First-principles data

r²SCAN run on orthorhombic copper germanate, Co on the Ge site (Co_Ge), 1-in-6 replacement (remark: not the ground state; doubtful: it includes the strain energy of another functional's geometry) finished: energy of substitution = 3.03 eV
N12 run on rhombohedral LiLa₂FeO₆ (space group #148), Se on the Fe site (Se_Fe), 1-in-4 replacement (remark: not the ground state) finished: energy of substitution = 0.33 eV
PET-MAD-S 1.6 (machine-learned potential) run on tetragonal ScCuGa₂ (space group #123), Lu on the Sc site (Lu_Sc), 1-in-8 replacement finished: energy of substitution = 0.10 eV
GGA-PBEsol run on Ga2AlN2As (space group Imm2), Mg substituting for Al, 1 in 5 (remark: doubtful: this method may have relaxed the cell to another structure than the given one) finished: energy of substitution = -0.39 eV
r²SCAN+SOC run on monoclinic W₃P (space group #5), S on the P site (S_P), 1-in-8 replacement (remark: doubtful: it includes the strain energy of another functional's geometry) finished: energy of substitution = 1.58 eV
r²SCAN+rVV10 run on tetragonal AgAlGeO₄ (space group #82), Pb on the Al site (Pb_Al), 1-in-5 replacement finished: energy of substitution = 6.75 eV
HSE run on rhombohedral Zr₃CN (space group #160), Mo on the Zr site (Mo_Zr) (next to 3 N), 1-in-21 replacement (remark: doubtful: it includes the strain energy of another functional's geometry) finished: energy of substitution = 1.92 eV
MACE-MPA-0 (machine-learned potential) run on rhombohedral Ca₂Rh₃Al (space group #166), In on the Al site (In_Al), 1-in-4 replacement finished: energy of substitution = 0.89 eV
PET-OMat-S (machine-learned potential) run on Hf5AlSn2 (space group C2/c), Sc substituting for Hf (15-fold site), 1 in 20 finished: energy of substitution = -0.18 eV
r²SCAN run on monoclinic GaAlPSb (space group #6), Ge on the Sb site (Ge_Sb) (site 2 of 2), 1-in-8 replacement (remark: doubtful) finished: energy of substitution = 0.75 eV
GGA-PBEsol run on hexagonal La₃Y₂Sn₃ (space group #193), Bi on the Sn site (Bi_Sn), 1-in-12 replacement finished: energy of substitution = -0.23 eV
r²SCAN run on monoclinic Mg₅Pd₆Sn (space group #10), Au on the Pd site (Au_Pd) (next to 7 Mg, 6 Pd and 1 Sn), 1-in-12 replacement finished: energy of substitution = 0.32 eV
DFT-LDA run on trigonal zirconium diboride (space group #164), Pd on the Zr site (Pd_Zr), 1-in-18 replacement (remark: doubtful: it includes the strain energy of another functional's geometry) finished: energy of substitution = 5.29 eV
GGA-PBEsol run on hexagonal pentaniobium trisilicide (space group #193), Re on the Si site (Re_Si), 1-in-12 replacement finished: energy of substitution = 2.29 eV
r²SCAN run on monoclinic Zn₃Ta₂O₈ (space group #15), P on the O site (P_O) (site 4 of 4), 1-in-16 replacement finished: energy of substitution = 5.58 eV
HSE run on cubic perovskite strontium ferrate(IV) (space group #221), Ru on the Sr site (Ru_Sr), 1-in-8 replacement (remark: doubtful: it includes the strain energy of another functional's geometry) finished: energy of substitution = 5.18 eV